Computed values

Task: estimate the r2SCAN+rVV10 shifted to the HSE06 gap result for ordered Sn0.25Ge0.75Br2 (space group R-3m, #166).
Answer: refractive index at long wavelengths 2.39, electronic permittivity 5.72, refractive index at 589 nm 2.55, birefringence at long wavelengths 0.089, birefringence at 589 nm 0.105 and Abbe number 11

Q: What does r2SCAN shifted to the HSE06 gap give for TlH2AsO4 (space group I-42d)?
A: The refractive index at long wavelengths is 1.79, the electronic permittivity is 3.21, the refractive index at 589 nm is 1.83, the birefringence at long wavelengths is 0.034, the birefringence at 589 nm is 0.035 and the Abbe number is 34.

Task: estimate the r2SCAN shifted to the HSE06 gap with spin–orbit coupling result for BaPtF (space group R-3m).
Answer: refractive index at long wavelengths 3.16, electronic permittivity 9.97, refractive index at 589 nm 3.31, birefringence at long wavelengths 1.255, birefringence at 589 nm 1.307 and onset of direct absorption at 1 per μm 1.39 eV

Q: What does r2SCAN shifted to the HSE06 gap give for Ca2MgF6 (space group P42/mnm)?
A: The refractive index at long wavelengths is 1.40, the electronic permittivity is 1.97, the refractive index at 589 nm is 1.41, the birefringence at long wavelengths is 0.021, the birefringence at 589 nm is 0.021 and the Abbe number is 110.

Task: estimate the r2SCAN+U shifted to the HSE06 gap result for K3VSi2O7 (space group Cmcm, #63).
Answer: refractive index at long wavelengths 1.66, electronic permittivity 2.76, refractive index at 589 nm 1.68, birefringence at long wavelengths 0.036, birefringence at 589 nm 0.043 and Abbe number 47

Q: What does r2SCAN+U shifted to the HSE06 gap give for CsCoHP3O10 (space group C2, #5)?
A: The refractive index at long wavelengths is 1.64, the electronic permittivity is 2.71, the refractive index at 589 nm is 1.69, the birefringence at long wavelengths is 0.092, the birefringence at 589 nm is 0.132 and the Abbe number is 13.

Task: estimate the r2SCAN shifted to the HSE06 gap result for Ca2ZrTiN4 (space group P2/m).
Answer: refractive index at long wavelengths 2.99, electronic permittivity 8.93, refractive index at 589 nm 3.74, birefringence at long wavelengths 0.245, birefringence at 589 nm 0.269 and onset of direct absorption at 1 per μm 1.75 eV

Task: estimate the r2SCAN+rVV10 shifted to the HSE06 gap result for UCl3·6H2O (space group P2/c, #13).
Answer: refractive index at long wavelengths 1.61, electronic permittivity 2.61, refractive index at 589 nm 1.64, birefringence at long wavelengths 0.024, birefringence at 589 nm 0.034 and Abbe number 29

Q: What does r2SCAN+rVV10 shifted to the HSE06 gap give for KCaCdBr5 (space group C2/c)?
A: The refractive index at long wavelengths is 1.75, the electronic permittivity is 3.06, the refractive index at 589 nm is 1.79, the birefringence at long wavelengths is 0.033, the birefringence at 589 nm is 0.037 and the Abbe number is 29.

Task: estimate the r2SCAN shifted to the HSE06 gap result for CsClO2 (space group Cmcm, #63).
Answer: refractive index at long wavelengths 1.63, electronic permittivity 2.64, refractive index at 589 nm 1.64, birefringence at long wavelengths 0.240, birefringence at 589 nm 0.254 and Abbe number 50

Q: What does r2SCAN shifted to the HSE06 gap give for CsBO2 (space group R-3c, #167)?
A: The refractive index at long wavelengths is 1.58, the electronic permittivity is 2.51, the refractive index at 589 nm is 1.60, the birefringence at long wavelengths is 0.057, the birefringence at 589 nm is 0.060 and the Abbe number is 64.

Task: estimate the r2SCAN+rVV10 shifted to the HSE06 gap result for C4H8N2O4 (space group Pbca, #61).
Answer: refractive index at long wavelengths 1.62, electronic permittivity 2.63, refractive index at 589 nm 1.64, birefringence at long wavelengths 0.173, birefringence at 589 nm 0.187 and Abbe number 55

Task: estimate the r2SCAN+rVV10 shifted to the HSE06 gap result for CrTeBr (space group P3m1, #156).
Answer: refractive index at long wavelengths 2.76, electronic permittivity 7.61, refractive index at 589 nm 3.33, birefringence at long wavelengths 0.352, birefringence at 589 nm 0.496 and onset of direct absorption at 1 per μm 2.24 eV

Task: estimate the r2SCAN+U shifted to the HSE06 gap result for CaMo3(BO3)4 (space group C2, #5).
Answer: refractive index at long wavelengths 2.00, electronic permittivity 4.01, refractive index at 589 nm 1.92, birefringence at long wavelengths 0.101, birefringence at 589 nm 0.181 and onset of direct absorption at 1 per μm 1.03 eV

Q: What does r2SCAN shifted to the HSE06 gap give for Ca3Sc2Si3O12 (space group Ia-3d, #230)?
A: The refractive index at long wavelengths is 1.77, the electronic permittivity is 3.13, the refractive index at 589 nm is 1.79, the Abbe number is 58, the onset of direct absorption at 1 per μm is 6.71 eV and the calculated onset above band gap is 0.67 eV.

Task: estimate the r2SCAN+U shifted to the HSE06 gap result for NaMn2AsO6 (space group R3, #146).
Answer: refractive index at long wavelengths 2.27, electronic permittivity 5.16, refractive index at 589 nm 2.66, birefringence at long wavelengths 0.112, birefringence at 589 nm 0.195 and onset of direct absorption at 1 per μm 2.29 eV